DFT results

With r2SCAN, we obtain for Ba2Au [No. 164] (+1.5% shear strain between [11-20] and [0001]) a near-Fermi-level density of states (DOS, window half-width ≈ 0.2 eV) of 0.828 states/eV per atom, a ⟨v_F⟩ of 4.285 10⁵ m/s, an E(ε) − E(0) of 0.139 meV per atom and a shearing stress of 0.061 GPa.